First-principles data

rev-vdW-DF2 predicts that the reaction CH3CHCH2* → CH2CHCH2* + H* on Ir(211) precovered with 7.3 CO per nm² (1.09 nm² cell) (remark: the layer has a lower arrangement that the search missed; the barrier may be too high, as the path starts above the reactants' lowest state; the layer rearranges into a higher form than its reference, and a lower one may exist) has a C–H distance in the transition state, breaking bond of 1.39 Å, a modulus of the imaginary harmonic frequency of the transition structure on a rigid slab of 518 1/cm, a net Bader charge on the adsorbate in the activated complex of 0.07 e and a ZPE correction to Ea,fwd of -0.11 eV.